Calculated properties

Hf1 Pt1 Te6 Zr1 (P3m1), neutral V_Zr defect, 36-atom simulation cell, with respect to the elemental phases
functional: PET-OMat-S (machine-learned potential)
remark: doubtful: it includes the strain energy of another functional's geometry
ΔEf: 4.19 eV

Cd1 F6 Os1 (R-3), neutral V_F defect, 32-atom simulation cell, with respect to the elemental phases
functional: r2SCAN+rVV10
remark: doubtful: it includes the strain energy of another functional's geometry
ΔEf: 3.80 eV

Co2 Sc1 (Fd-3m), neutral V_Co defect, 24-atom supercell, Sc-rich conditions
functional: BEEF-vdW
ΔEf: 1.42 eV

FeCoNi2 (P4/mmm), neutral Fe-on-Co antisite, 32-atom cell, from the pure elements
functional: r2SCAN
remark: doubtful: it includes the strain energy of another functional's geometry
ΔEf: 0.08 eV

Mo1 Te8 V2 W1 (P3m1), neutral Vac_Mo defect, 48-atom simulation cell, with respect to the elemental phases
functional: r2SCAN+rVV10
remark: doubtful
ΔEf: 3.37 eV

Al1 Au2 Pd5 (I4/mmm), neutral V_Pd defect (next to 4 Al and 8 Pd), 32-atom simulation cell, with respect to the elemental phases
functional: LAK
remark: doubtful: it includes the strain energy of another functional's geometry
ΔEf: 0.01 eV

Au2 Mg1 Sc1 Si2 (P-6m2), neutral Au_Sc defect, 24-atom simulation cell, with respect to the elemental phases
functional: PBEsol
ΔEf: 3.27 eV

Al5 Co2 Ni2 Pt1 (P4mm), neutral Pt_Al defect (next to 5 Al, 4 Ni and 4 Pt), 40-atom simulation cell, with respect to the elemental phases
functional: LAK
remark: doubtful: it includes the strain energy of another functional's geometry
ΔEf: 0.88 eV

Co3 Pd1 Ti4 (R-3m), neutral V_Co defect (14-fold site), 32-atom simulation cell, with respect to the elemental phases
functional: PBEsol
ΔEf: 1.23 eV

Mo6 V1 (R-3m), neutral Vac_Mo defect (next to 5 Mo and 3 V), 28-atom supercell, Mo-rich conditions
functional: PBEsol
remark: doubtful
ΔEf: 3.79 eV

Ni1 Pt2 Zn1 (P4/mmm), neutral H_i defect, 32-atom simulation cell, with respect to the elemental phases
functional: r2SCAN
remark: doubtful: the cells may be in different spin or electronic states, so their differences needn't come from the stated change
ΔEf: -0.29 eV

YScIrNi (F-43m), neutral Ir-on-Ni antisite, 32-atom cell, from the pure elements
functional: r2SCAN
ΔEf: -1.00 eV